{"formula": "WRu5", "sg": "P-62m", "xc": "WC", "density of states within about 0.2 eV of the Fermi level [states/eV per atom]": 0.778}
{"formula": "CuRu3V2", "sg": "P4/mmm, #123", "xc": "DFT-PBEsol", "density of states within about 0.2 eV of the Fermi level [states/eV per atom]": 0.499, "shear modulus (Hill average) [GPa]": 110.0, "Young's modulus (Hill average) [GPa]": 289.4, "elastic constant C11 [GPa]": 400.2, "elastic constant C12 [GPa]": 219.0, "elastic constant C13 [GPa]": 184.2}
{"formula": "AsSn2Te", "sg": "R-3m, #166", "xc": "HISS", "density of states within about 0.2 eV of the Fermi level [states/eV per atom]": 0.456}
{"formula": "FeNi2Y3", "sg": "P4/mmm, #123", "xc": "DFT-r2SCAN", "density of states within about 0.2 eV of the Fermi level [states/eV per atom]": 0.612}